Calculated properties

r2SCAN meta-GGA run on Nb3Zn2N [P4132] finished: shear modulus = 121 GPa, Young's modulus = 304 GPa, Poisson ratio = 0.25, density = 8.28 g/cm³, hydrostatic bulk modulus = 204 GPa, universal anisotropy index = 0.02
r2SCAN meta-GGA run on tetragonal Ca3LaZn4 [P4/mmm] finished: shear modulus = 26.3 GPa, Young's modulus = 64.7 GPa, Poisson ratio = 0.23, density = 4.33 g/cm³, hydrostatic bulk modulus = 39.9 GPa, universal anisotropy index = 0.30
r2SCAN meta-GGA run on cubic Ba3Rh4Zn4 [I-43m] finished: shear modulus = 31.8 GPa, Young's modulus = 83.1 GPa, Poisson ratio = 0.31, density = 7.36 g/cm³, hydrostatic bulk modulus = 72.0 GPa, universal anisotropy index = 0.17
r2SCAN+rVV10 run on rhombohedral BSeF [R3m] finished: shear modulus = 26.8 GPa, Young's modulus = 64.5 GPa, Poisson ratio = 0.20, density = 3.80 g/cm³, hydrostatic bulk modulus = 23.8 GPa, universal anisotropy index = 11
r2SCAN meta-GGA run on orthorhombic Sr3Mg4Ag4 [Immm] finished: shear modulus = 15.9 GPa, Young's modulus = 41.9 GPa, Poisson ratio = 0.32, density = 4.52 g/cm³, hydrostatic bulk modulus = 37.9 GPa, universal anisotropy index = 1.2
r2SCAN meta-GGA run on cubic yttrium platinum antimonide [F-43m] finished: shear modulus = 52.8 GPa, Young's modulus = 136 GPa, Poisson ratio = 0.29, density = 9.44 g/cm³, hydrostatic bulk modulus = 108 GPa, universal anisotropy index = 0.00
r2SCAN meta-GGA run on tetragonal MnCo4Ni4 [I4/mmm] finished: shear modulus = 90.8 GPa, Young's modulus = 237 GPa, Poisson ratio = 0.30, density = 8.85 g/cm³, hydrostatic bulk modulus = 200 GPa, universal anisotropy index = 1.5
r2SCAN meta-GGA run on Ba2MgUO6 [Fm-3m] finished: shear modulus = 62.3 GPa, Young's modulus = 158 GPa, Poisson ratio = 0.27, density = 7.12 g/cm³, hydrostatic bulk modulus = 116 GPa, universal anisotropy index = 0.10
r2SCAN meta-GGA run on orthorhombic Ti5SnN [Immm] finished: shear modulus = 83.8 GPa, Young's modulus = 209 GPa, Poisson ratio = 0.25, density = 5.75 g/cm³, hydrostatic bulk modulus = 137 GPa, universal anisotropy index = 0.34
r2SCAN meta-GGA run on rhombohedral Pd2CuIn4 [R-3m] finished: shear modulus = 14.2 GPa, Young's modulus = 40.4 GPa, Poisson ratio = 0.42, density = 8.44 g/cm³, hydrostatic bulk modulus = 84.2 GPa, universal anisotropy index = 3.5
r2SCAN meta-GGA run on orthorhombic LaIrSn2 [Cmcm] finished: shear modulus = 36.6 GPa, Young's modulus = 97.2 GPa, Poisson ratio = 0.33, density = 9.92 g/cm³, hydrostatic bulk modulus = 90.1 GPa, universal anisotropy index = 1.3
r2SCAN meta-GGA run on Sc5InGa4 [P4/mmm] finished: shear modulus = 34.7 GPa, Young's modulus = 90.9 GPa, Poisson ratio = 0.31, density = 5.29 g/cm³, hydrostatic bulk modulus = 79.8 GPa, universal anisotropy index = 4.7
r2SCAN meta-GGA run on pyrite-type RhSe2 [Pa-3] finished: shear modulus = 55.4 GPa, Young's modulus = 144 GPa, Poisson ratio = 0.30, density = 7.83 g/cm³, hydrostatic bulk modulus = 123 GPa, universal anisotropy index = 0.27 [lab value: density = 8.012 g/cm³ (pyrite, powder, X-ray density)]
r2SCAN meta-GGA run on LuAu4 [I4/m] finished: shear modulus = 36.8 GPa, Young's modulus = 101 GPa, Poisson ratio = 0.38, density = 17.2 g/cm³, hydrostatic bulk modulus = 135 GPa, universal anisotropy index = 1.1
r2SCAN+U run on orthorhombic Ba4CoTaO8 [Cmmm] finished: shear modulus = 49.2 GPa, Young's modulus = 127 GPa, Poisson ratio = 0.29, density = 6.87 g/cm³, hydrostatic bulk modulus = 101 GPa, universal anisotropy index = 0.22
r2SCAN meta-GGA run on orthorhombic Sr4Cu3Si [Pmm2] finished: shear modulus = 17.7 GPa, Young's modulus = 44.8 GPa, Poisson ratio = 0.27, density = 4.18 g/cm³, hydrostatic bulk modulus = 30.7 GPa, universal anisotropy index = 1.0